At the PBEsol ΔSCF on r2SCAN+rVV10 geometries level, a surface Al atom (bonded to 2 F and O, and to F of the adsorbate; 0.1 Å above the adsorbate-free surface's top heavy atom) beside reacted SiF4 (split into F3Si (on Al, F and O) and F (on Al)) on amorphous Al2O3 with 7.2 F per nm² (coverage 0.90 per nm²) (remark: its lab check passed, but had no case like this; one small patch, and a learned potential made the glass; the surface is metastable, as it has a lower form; other products may be lower) shows an Al 2p3/2 chemical shift referenced to the substrate's own Al 2p3/2 line of -0.09 eV.